Simulation summary

We ran binary-encounter-Bethe (BEB) theory on G0W0 levels//ωB97X-D3(BJ) on gaseous CH2FCl (name: chlorofluoromethane) (remark: not checked against measurements) and found that its Maxwellian-averaged ionization rate coefficient at an electron temperature of 2 eV is 7.6e-17 m³/s, its Maxwellian-averaged ionization rate coefficient at an electron temperature of 3 eV is 8.2e-16 m³/s, its Maxwellian-averaged ionization rate coefficient at an electron temperature of 5 eV is 6.6e-15 m³/s and its Maxwellian-averaged ionization rate coefficient at an electron temperature of 10 eV is 4e-14 m³/s.
We ran r2SCAN on HSE06 geometries on a pair made of an aluminum-for-silicon substitution and a nitrogen-on-oxygen antisite in sinoite (Si₂N₂O) (charge 0, spin 1, about C1 symmetry, nucleus: Al with 4 N at 1.78 to 1.88 Å, part of the defect, 1.88 Å from the atom with the most spin) (remark: the isotropic part lacks core polarization) and found that its isotropic hyperfine parameter a for ²⁷Al is -22.1 MHz and its ²⁷Al dipolar hyperfine coupling b (A∥ = a_iso + 2b) is 0.81 MHz.
When gaseous TiH2Cl2 (name: dichlorodihydridotitanium) is calculated with binary-encounter-Bethe (BEB) theory on Hartree-Fock orbitals with an ωB97M-V threshold (remark: not checked against measurements), the total ionization cross section at an incident electron energy of 12 eV is 0.0217 Å².
We ran hybrid DFT (HSE06) on a manganese-for-hafnium substitution in HfSiO₄ [No. 141] (charge +2, spin 5/2, about Cs symmetry, nucleus: O with 1 Si at 1.72 Å and 1 Mn at 2.07 Å, 2.07 Å from the atom with the most spin) and found that its ¹⁷O hyperfine coupling (Axx + Ayy + Azz)/3 is -28.7 MHz, its axial component of the ¹⁷O hyperfine tensor, (A∥ − A_iso)/2 is 10.0 MHz, its spin density integrated over the atom's Voronoi cell is 0.610 electrons, its PAW-sphere s spin population of the atom is 0.021 electrons and its l = 1 component of the spin population in the atom's PAW sphere is 0.519 electrons.
When As on S's site in galena (PbS) [Fm-3m] is calculated with r2SCAN+rVV10, the Q_Bader(As), q = -1 is -1.01 e.
When NH₂NH/Rh(211) with 1.7 EtCp nm⁻² preadsorbed (periodic surface cell of 1.78 square nanometres) is calculated with r2SCAN+rVV10//rev-vdW-DF2 (remark: the same calculation in rev-vdW-DF2 missed its lab check on clean surfaces; the slab's lower magnetic state isn't used), the reaction energy of formation from gaseous NH₃ and gaseous H₂ is 0.60 eV.
When interstitial Ar in MgAl2O4 spinel [Fd-3m] is calculated with DFT (r2SCAN), the shortest Ar–Mg separation, defect charge +2 is 2.51 Å, the shortest Ar–Mg separation, defect charge +1 is 2.45 Å and the shortest Ar–Mg separation, defect charge 0 is 2.40 Å.
We ran RPBE on CoSi [No. 198] (B20 structure, loaded in tension along [111] under uniaxial stress) and found that its true stress σ at a tensile strain of 1% is 2.85 GPa, its true stress σ at a tensile strain of 2.5% is 6.76 GPa, its true stress σ at a tensile strain of 5% is 12.3 GPa, its true stress σ at a tensile strain of 7.5% is 17.0 GPa, its true stress σ at a tensile strain of 10% is 20.5 GPa and its true stress σ at a tensile strain of 12.5% is 23.2 GPa.